{"formula": "wurtzite BeO", "sg": "P6_3mc", "case": "point defect V_O, in the q = +2 charge state", "xc": "DFT-r2SCAN", "remark": "such values missed their lab check, which had only other elements", "initial-state Be 1s binding-energy shift from the perfect crystal (mean over 3 atoms 2.1 Å from the defect's centre) [eV]": 1.57, "initial-state Be 1s binding-energy shift from the perfect crystal (one atom 2.3 Å from the defect's centre) [eV]": 1.51}